Computed values

DFT (r2SCAN) run on Y on Ge(001) finished: specific interfacial energy = -3.29 J m⁻²
HSE06 with spin–orbit coupling run on Ge/AlP0.375As0.625 heterojunction, strained to Ge (110) (remark: this method failed a lab check: barrier for electrons) finished: band offset CBM(AlAs0.625P0.375) − CBM(Ge) = -0.114 eV
DFT (r2SCAN) run on PrPd2As2(116) slab (I4/mmm, #139) finished: surface energy γ = 0.81 J m⁻²
r2SCAN+rVV10 run on wurtz-stannite Cu2HgSiS4(010) with a rhombohedral As(0001) overlayer finished: shortest distance across the interface = 2.44 Å, dipole potential step across the interface = -0.320 eV